Computed values

Calculations on MnAs2O7 in P-1 with r²SCAN+U yield a calculated density of 3.98 g cm⁻³ and a ΔE vs. competing phases of 2 meV/atom.
Calculations on Sr2HfO4 in Cmce with r2SCAN meta-GGA yield a calculated density of 6.52 g cm⁻³, a ΔE vs. competing phases of 14 meV/atom and an energy of cohesion of 6.49 eV atom⁻¹.
With r2SCAN meta-GGA, we obtain for RbCrH3 in P6_3/mmc a calculated density of 2.81 g cm⁻³, an energy of cohesion of 2.40 eV atom⁻¹ and a density of states at the Fermi energy of 0.08 per eV per atom.
Calculations on Th(CO3)(TeO3) in P2_1/c with r2SCAN meta-GGA yield a calculated density of 5.56 g cm⁻³, a ΔE vs. competing phases of 17 meV/atom and an energy of cohesion of 5.89 eV atom⁻¹.